Q: What does r²SCAN give for Ta2Mn4GeSi [P4/mmm] (remark: doubtful: it relaxed to a cell whose proportions differ from the given one's by over 8%; without LO-TO splitting)?
A: The top zone-centre optical mode is 322 1/cm.

Q: What does PET-MAD-S 1.6 (machine-learned potential) give for Au$_2$CdSe$_4$Si [#121] (remark: without LO-TO splitting)?
A: The top zone-centre optical mode is 380 1/cm.

Task: estimate the PET-OMat-S (machine-learned potential) result for BeCdSSe [#160] (remark: without LO-TO splitting).
Answer: top zone-centre optical mode 608 1/cm

Task: estimate the SevenNet-0 (machine-learned potential) result for CoMn$_5$Si$_6$ [#71] (remark: not the ground state; without LO-TO splitting).
Answer: top zone-centre optical mode 507 1/cm

Task: estimate the MACE-MPA-0 (machine-learned potential) result for ordered Zr$_3$Ga$_{0.5}$Al$_{0.5}$ [#187] (remark: without LO-TO splitting).
Answer: top zone-centre optical mode 223 1/cm

Q: What does SevenNet-l3i5 (machine-learned potential) give for Br$_7$CsY$_2$ [#65] (remark: without LO-TO splitting)?
A: The top zone-centre optical mode is 166 1/cm.

Task: estimate the MACE-MPA-0 (machine-learned potential) result for MoNb$_2$Pt [#123] (remark: without LO-TO splitting).
Answer: top zone-centre optical mode 191 1/cm

Task: estimate the SevenNet-0 (machine-learned potential) result for NbNi3 [P63/mmc] (remark: without LO-TO splitting).
Answer: top zone-centre optical mode 253 1/cm

Q: What does PBEsol give for Nb$_2$Ni [#69] (remark: without LO-TO splitting)?
A: The top zone-centre optical mode is 237 1/cm.

Task: estimate the r²SCAN+D3(BJ) result for C$_{10}$H$_{18}$Br$_2$N$_4$S$_2$Sn [#2] (at p = 1.5 GPa) (remark: doubtful: the cells may differ in a second way, such as a distortion that only some of them made, so their differences needn't come from the stated change; without LO-TO splitting).
Answer: top zone-centre optical mode 3443 1/cm

Task: estimate the LDA result for Li6AsSb [P-6m2] (remark: without LO-TO splitting).
Answer: top zone-centre optical mode 476 1/cm

Q: What does MACE-MPA-0 (machine-learned potential) give for CsLaLiO$_6$Ru [#216] (remark: without LO-TO splitting)?
A: The top zone-centre optical mode is 721 1/cm.

Task: estimate the r²SCAN+D3(BJ) result for tetragonal CHN [I4mm] (at 0.5 GPa) (remark: without LO-TO splitting).
Answer: top zone-centre optical mode 3200 1/cm

Q: What does MACE-MPA-0 (machine-learned potential) give for NbO$_{10}$SnZr$_3$ [#160] (remark: without LO-TO splitting)?
A: The top zone-centre optical mode is 613 1/cm.

Q: What does SevenNet-l3i5 (machine-learned potential) give for AlHgZr$_2$ [#123] (remark: without LO-TO splitting)?
A: The top zone-centre optical mode is 316 1/cm.

Task: estimate the SevenNet-0 (machine-learned potential) result for Ba2Ru2O7 [Fd-3m] (remark: without LO-TO splitting).
Answer: top zone-centre optical mode 479 1/cm